Calculated properties

reaction Ru(cymene)(tmm)* + O* → Ru(cymene)* + CH2C(CH2)CH2O* on Ru(0001) precovered with 5.0 O per nm², 1.59 nm² cell, cymene: p-cymene, tmm: trimethylenemethane
functional: rev-vdW-DF2
remark: DFT didn't follow the whole path
r(Ru···C) of the scissile bond in the transition structure: 2.18 Å
length of the forming C-O bond in the transition state: 3.81 Å
magnitude of the TS imaginary frequency with the slab atoms held fixed: 83 cm-1
net atomic Bader charges summed over the adsorbate in the transition state: -0.48 e
zero-point energy correction to the forward activation energy: -0.02 eV